Computed values

Formula  Space group  Method  Ru–B nearest-neighbor distance [angstrom]  Ru–Zn nearest-neighbor distance [angstrom]  Sc–B nearest-neighbor distance [angstrom]
tetragonal Sc2Ru5ZnB2  P4/mbm  r2SCAN  2.17  2.59  2.63